Computed values

| compound | expt. | method | remark | result |
|---|---|---|---|---|
| Si0.6875Ge0.3125/Si on Si0.75Ge0.25(001) | - | HSE06 + SOC | - | conduction band step from Si₀.₆₈₇₅Ge₀.₃₁₂₅ to Si -0.252 eV; valence band step from Si to Si₀.₆₈₇₅Ge₀.₃₁₂₅ 0.204 eV; theoretical energy gap of Si₀.₆₈₇₅Ge₀.₃₁₂₅ 1.01 eV; theoretical energy gap of Si 0.961 eV |
| AlP₀.₀₆₂₅As₀.₉₃₇₅/Al₀.₉₃₇₅In₀.₀₆₂₅As heterostructure on AlAs₀.₈₁₂₅P₀.₁₈₇₅(001) | - | HSE06 + SOC | - | conduction band step from AlP0.0625As0.9375 to Al0.9375In0.0625As 0.0413 eV; valence band step from Al0.9375In0.0625As to AlP0.0625As0.9375 -0.103 eV; theoretical energy gap of AlP0.0625As0.9375 1.95 eV; theoretical energy gap of Al0.9375In0.0625As 1.89 eV |
| AlSb/InSb₀.₁₈₇₅As₀.₈₁₂₅ heterostructure on InAs(001) | - | HSE06 + SOC | - | conduction band step from AlSb to InSb0.1875As0.8125 -1.30 eV; valence band step from InSb0.1875As0.8125 to AlSb -0.00582 eV; theoretical energy gap of AlSb 1.42 eV; theoretical energy gap of InSb0.1875As0.8125 0.112 eV |
| In0.3125Ga0.6875Sb/In0.375Al0.5Ga0.125Sb on Al0.625Ga0.375Sb(001) | - | HSE06 + SOC | - | conduction band step from In₀.₃₁₂₅Ga₀.₆₈₇₅Sb to In₀.₃₇₅Al₀.₅Ga₀.₁₂₅Sb 0.546 eV; valence band step from In₀.₃₇₅Al₀.₅Ga₀.₁₂₅Sb to In₀.₃₁₂₅Ga₀.₆₈₇₅Sb 0.205 eV; theoretical energy gap of In₀.₃₁₂₅Ga₀.₆₈₇₅Sb 0.334 eV; theoretical energy gap of In₀.₃₇₅Al₀.₅Ga₀.₁₂₅Sb 1.09 eV |
| Ge/Ge₀.₄₃₇₅Si₀.₅₆₂₅ heterostructure on Si₀.₃₁₂₅Ge₀.₆₈₇₅(001) | - | HSE06 + SOC | - | conduction band step from Ge to Ge0.4375Si0.5625 -0.341 eV; valence band step from Ge0.4375Si0.5625 to Ge 0.479 eV; theoretical energy gap of Ge 0.699 eV; theoretical energy gap of Ge0.4375Si0.5625 0.837 eV |
| Sn₀.₁₂₅Ge₀.₈₇₅/Si₀.₄₀₆₂₅Ge₀.₅Sn₀.₀₉₃₇₅ heterostructure on Ge(001) | - | HSE06 + SOC | - | conduction band step from Sn0.125Ge0.875 to Si0.40625Ge0.5Sn0.09375 -0.0344 eV; valence band step from Si0.40625Ge0.5Sn0.09375 to Sn0.125Ge0.875 0.409 eV |
| Ga0.8125Al0.1875N/In0.1875Al0.5Ga0.3125N heterostructure on Ga0.8125Al0.1875N(10−10) | - | HSE06 + SOC | - | conduction band step from Ga0.8125Al0.1875N to In0.1875Al0.5Ga0.3125N -0.193 eV; theoretical energy gap of Ga0.8125Al0.1875N 3.62 eV; theoretical energy gap of In₀.₁₈₇₅Al₀.₅Ga₀.₃₁₂₅N 3.47 eV |
| Ga₀.₉₃₇₅Al₀.₀₆₂₅Sb/Ga₀.₅₆₂₅Al₀.₄₃₇₅Sb heterostructure on GaSb(001) | - | HSE06 + SOC | - | conduction band step from Ga0.9375Al0.0625Sb to Ga0.5625Al0.4375Sb 0.317 eV; valence band step from Ga0.5625Al0.4375Sb to Ga0.9375Al0.0625Sb 0.162 eV; theoretical energy gap of Ga0.9375Al0.0625Sb 0.640 eV; theoretical energy gap of Ga0.5625Al0.4375Sb 1.12 eV |
| Al₀.₁₂₅Ga₀.₈₇₅As₀.₈₁₂₅P₀.₁₈₇₅/GaAs heterostructure on GaAs(001) | - | HSE06 + SOC | - | conduction band step from Al₀.₁₂₅Ga₀.₈₇₅As₀.₈₁₂₅P₀.₁₈₇₅ to GaAs -0.161 eV; valence band step from GaAs to Al₀.₁₂₅Ga₀.₈₇₅As₀.₈₁₂₅P₀.₁₈₇₅ -0.131 eV; theoretical energy gap of Al₀.₁₂₅Ga₀.₈₇₅As₀.₈₁₂₅P₀.₁₈₇₅ 1.60 eV; theoretical energy gap of GaAs 1.30 eV |
| AlP0.4375Sb0.5625/In0.625Al0.375As on In0.625Al0.375As(001) | - | HSE06 + SOC | - | conduction band step from AlP₀.₄₃₇₅Sb₀.₅₆₂₅ to In₀.₆₂₅Al₀.₃₇₅As -0.358 eV; valence band step from In₀.₆₂₅Al₀.₃₇₅As to AlP₀.₄₃₇₅Sb₀.₅₆₂₅ 0.174 eV; theoretical energy gap of AlP₀.₄₃₇₅Sb₀.₅₆₂₅ 1.32 eV; theoretical energy gap of In₀.₆₂₅Al₀.₃₇₅As 1.13 eV |
| InP/Ga₀.₀₆₂₅In₀.₉₃₇₅P heterostructure on InP(001) | - | HSE06 + SOC | - | conduction band step from InP to Ga0.0625In0.9375P 0.00483 eV; valence band step from Ga0.0625In0.9375P to InP -0.0241 eV; theoretical energy gap of InP 1.38 eV; theoretical energy gap of Ga0.0625In0.9375P 1.36 eV |
| Ge/Ge₀.₂₁₈₇₅Si₀.₇₈₁₂₅ heterostructure on Si₀.₀₃Ge₀.₉₇(001) | - | HSE06 + SOC | - | conduction band step from Ge to Ge0.21875Si0.78125 -0.590 eV; valence band step from Ge0.21875Si0.78125 to Ge 0.430 eV; theoretical energy gap of Ge 0.715 eV; theoretical energy gap of Ge0.21875Si0.78125 0.554 eV |
| AlSb₀.₄₃₇₅As₀.₅₆₂₅/Zn₀.₁₂₅Mg₀.₈₇₅S₀.₆₂₅Te₀.₃₇₅ heterostructure on InP(110) | - | HSE06 + SOC | this method failed a lab check: barrier for electrons | conduction band step from AlSb0.4375As0.5625 to Zn0.125Mg0.875S0.625Te0.375 -0.0420 eV |
| Ga₀.₈₇₅In₀.₁₂₅As/In₀.₁₈₇₅Al₀.₃₇₅Ga₀.₄₃₇₅As heterostructure on In₀.₁₂₅Al₀.₈₇₅As(001) | - | HSE06 + SOC | - | conduction band step from Ga0.875In0.125As to In0.1875Al0.375Ga0.4375As 0.324 eV; valence band step from In0.1875Al0.375Ga0.4375As to Ga0.875In0.125As 0.209 eV; theoretical energy gap of Ga0.875In0.125As 1.02 eV; theoretical energy gap of In₀.₁₈₇₅Al₀.₃₇₅Ga₀.₄₃₇₅As 1.56 eV |
| PbSnO₃/Sr₀.₅Ba₀.₅HfO₃ heterostructure on LaInO₃(001) | - | a dielectric-dependent hybrid + SOC | this method failed a lab check: barrier for electrons | conduction band step from PbSnO3 to Sr0.5Ba0.5HfO3 2.26 eV |
| Hg0.5Zn0.5Te/MgTe on Hg0.5Zn0.5Te(110) | - | HSE06 + SOC | - | conduction band step from Hg₀.₅Zn₀.₅Te to MgTe 1.40 eV; valence band step from MgTe to Hg₀.₅Zn₀.₅Te 0.882 eV; theoretical energy gap of Hg₀.₅Zn₀.₅Te 0.709 eV; theoretical energy gap of MgTe 2.99 eV |
| In₀.₈₇₅Al₀.₁₂₅As₀.₁₈₇₅P₀.₈₁₂₅/Al₀.₃₁₂₅In₀.₆₈₇₅As heterostructure on InP(110) | - | HSE06 + SOC | - | conduction band step from In0.875Al0.125As0.1875P0.8125 to Al0.3125In0.6875As -0.0492 eV; valence band step from Al0.3125In0.6875As to In0.875Al0.125As0.1875P0.8125 -0.323 eV; theoretical energy gap of In₀.₈₇₅Al₀.₁₂₅As₀.₁₈₇₅P₀.₈₁₂₅ 1.40 eV; theoretical energy gap of Al0.3125In0.6875As 1.02 eV |
| β-In0.25Ga1.75O3/β-Al1.5Ga0.5O3 on β-Al0.5Ga1.5O3(010) | - | a dielectric-dependent hybrid + SOC | - | conduction band step from β-In₀.₂₅Ga₁.₇₅O₃ to β-Al₁.₅Ga₀.₅O₃ 1.77 eV; theoretical energy gap of β-In₀.₂₅Ga₁.₇₅O₃ 4.89 eV; theoretical energy gap of β-Al₁.₅Ga₀.₅O₃ 6.78 eV |
| GaSb/In₀.₆₂₅Al₀.₁₈₇₅Ga₀.₁₈₇₅As₀.₈₇₅Sb₀.₁₂₅ heterostructure on GaSb(001) | - | HSE06 + SOC | - | conduction band step from GaSb to In₀.₆₂₅Al₀.₁₈₇₅Ga₀.₁₈₇₅As₀.₈₇₅Sb₀.₁₂₅ -0.641 eV; valence band step from In₀.₆₂₅Al₀.₁₈₇₅Ga₀.₁₈₇₅As₀.₈₇₅Sb₀.₁₂₅ to GaSb 0.474 eV; theoretical energy gap of GaSb 0.589 eV; theoretical energy gap of In₀.₆₂₅Al₀.₁₈₇₅Ga₀.₁₈₇₅As₀.₈₇₅Sb₀.₁₂₅ 0.422 eV |
| InSb₀.₆₂₅As₀.₃₇₅/InSb heterostructure on InAs₀.₃₁₂₅Sb₀.₆₈₇₅(001) | - | HSE06 + SOC | a layer has next to no gap | conduction band step from InSb0.625As0.375 to InSb 0.393 eV; valence band step from InSb to InSb0.625As0.375 -0.221 eV; theoretical energy gap of InSb0.625As0.375 -0.0606 eV; theoretical energy gap of InSb 0.111 eV |
| Ge0.5Si0.5/Si heterostructure on Ge0.5Si0.5(110) | the interface of Si with Si0.5Ge0.5: conduction band offset 130 meV (Si0.5Ge0.5's edge is the higher, film, strained, on Si0.75Ge0.25 buffer, error 60 meV, in situ x-ray photoemission), valence band offset 240 meV, or 0.24 eV (Si0.5Ge0.5's edge is the higher, film, strained, on Si0.75Ge0.25 buffer, error 60 meV, in situ x-ray photoemission) | HSE06 + SOC | - | conduction band step from Ge0.5Si0.5 to Si -0.300 eV; valence band step from Si to Ge0.5Si0.5 0.283 eV; theoretical energy gap of Ge0.5Si0.5 0.991 eV; theoretical energy gap of Si 0.975 eV |
| In0.3125Ga0.6875As/Al0.1875Ga0.8125As on GaAs(001) | - | HSE06 + SOC | - | conduction band step from In₀.₃₁₂₅Ga₀.₆₈₇₅As to Al₀.₁₈₇₅Ga₀.₈₁₂₅As 0.414 eV; valence band step from Al₀.₁₈₇₅Ga₀.₈₁₂₅As to In₀.₃₁₂₅Ga₀.₆₈₇₅As 0.242 eV; theoretical energy gap of In₀.₃₁₂₅Ga₀.₆₈₇₅As 0.878 eV; theoretical energy gap of Al₀.₁₈₇₅Ga₀.₈₁₂₅As 1.53 eV |
| In0.9375Ga0.0625P/GaAs0.25P0.75 on GaAs(001) | - | HSE06 + SOC | - | conduction band step from In₀.₉₃₇₅Ga₀.₀₆₂₅P to GaAs₀.₂₅P₀.₇₅ 0.298 eV; valence band step from GaAs₀.₂₅P₀.₇₅ to In₀.₉₃₇₅Ga₀.₀₆₂₅P -0.102 eV; theoretical energy gap of In₀.₉₃₇₅Ga₀.₀₆₂₅P 1.45 eV; theoretical energy gap of GaAs₀.₂₅P₀.₇₅ 1.65 eV |
| LaScO₃/LaLuO₃ heterostructure on Ba₀.₅Sr₀.₅ZrO₃(001) | - | a dielectric-dependent hybrid + SOC | this method failed a lab check: barrier for electrons | conduction band step from LaScO₃ to LaLuO₃ 0.837 eV |
| In0.375Ga0.625As0.375P0.625/Al0.0625Ga0.9375As on GaAs(001) | - | HSE06 + SOC | - | conduction band step from In₀.₃₇₅Ga₀.₆₂₅As₀.₃₇₅P₀.₆₂₅ to Al₀.₀₆₂₅Ga₀.₉₃₇₅As 0.0134 eV; valence band step from Al₀.₀₆₂₅Ga₀.₉₃₇₅As to In₀.₃₇₅Ga₀.₆₂₅As₀.₃₇₅P₀.₆₂₅ -0.200 eV; theoretical energy gap of In₀.₃₇₅Ga₀.₆₂₅As₀.₃₇₅P₀.₆₂₅ 1.56 eV; theoretical energy gap of Al₀.₀₆₂₅Ga₀.₉₃₇₅As 1.37 eV |
| Al0.5625Ga0.4375As/AlAs0.75P0.25 on GaAs(001) | - | HSE06 + SOC | - | conduction band step from Al₀.₅₆₂₅Ga₀.₄₃₇₅As to AlAs₀.₇₅P₀.₂₅ -0.359 eV; valence band step from AlAs₀.₇₅P₀.₂₅ to Al₀.₅₆₂₅Ga₀.₄₃₇₅As 0.343 eV; theoretical energy gap of Al₀.₅₆₂₅Ga₀.₄₃₇₅As 1.96 eV; theoretical energy gap of AlAs₀.₇₅P₀.₂₅ 1.94 eV |
| Mg₀.₄₃₇₅Cd₀.₅₆₂₅Se/MgS heterostructure on MgS₀.₃₇₅Se₀.₆₂₅(001) | - | HSE06 + SOC | - | conduction band step from Mg0.4375Cd0.5625Se to MgS 1.00 eV; valence band step from MgS to Mg0.4375Cd0.5625Se 1.16 eV; theoretical energy gap of Mg0.4375Cd0.5625Se 2.17 eV; theoretical energy gap of MgS 4.33 eV |
| β-Ga1.75In0.25O3/β-Al0.25In0.25Ga1.5O3 heterostructure on β-Ga1.75In0.25O3(−201) | - | a dielectric-dependent hybrid + SOC | - | conduction band step from β-Ga1.75In0.25O3 to β-Al0.25In0.25Ga1.5O3 0.145 eV; theoretical energy gap of β-Ga1.75In0.25O3 4.76 eV; theoretical energy gap of β-Al₀.₂₅In₀.₂₅Ga₁.₅O₃ 4.88 eV |
| La0.5Y0.5InO3/SrSnO3 on Sr0.5Pb0.5SnO3(001) | - | a dielectric-dependent hybrid + SOC | this method failed a lab check: barrier for electrons | conduction band step from La₀.₅Y₀.₅InO₃ to SrSnO₃ -1.32 eV |
| GaAs0.75Sb0.25/Al0.25Ga0.75As0.625Sb0.375 on GaAs(001) | - | HSE06 + SOC | - | conduction band step from GaAs₀.₇₅Sb₀.₂₅ to Al₀.₂₅Ga₀.₇₅As₀.₆₂₅Sb₀.₃₇₅ 0.279 eV; valence band step from Al₀.₂₅Ga₀.₇₅As₀.₆₂₅Sb₀.₃₇₅ to GaAs₀.₇₅Sb₀.₂₅ -0.0405 eV; theoretical energy gap of GaAs₀.₇₅Sb₀.₂₅ 0.941 eV; theoretical energy gap of Al₀.₂₅Ga₀.₇₅As₀.₆₂₅Sb₀.₃₇₅ 1.18 eV |
| Ga₀.₁₈₇₅Al₀.₈₁₂₅As/Ga₀.₄₃₇₅In₀.₅₆₂₅P heterostructure on GaAs(001) | - | HSE06 + SOC | - | conduction band step from Ga0.1875Al0.8125As to Ga0.4375In0.5625P -0.117 eV; valence band step from Ga0.4375In0.5625P to Ga0.1875Al0.8125As -0.0155 eV; theoretical energy gap of Ga0.1875Al0.8125As 1.97 eV; theoretical energy gap of Ga0.4375In0.5625P 1.84 eV |
| Pb₀.₅Sr₀.₅HfO₃/PbHfO₃ heterostructure on PbHfO₃(001) | - | a dielectric-dependent hybrid + SOC | this method failed a lab check: barrier for electrons | conduction band step from Pb0.5Sr0.5HfO3 to PbHfO3 -0.841 eV |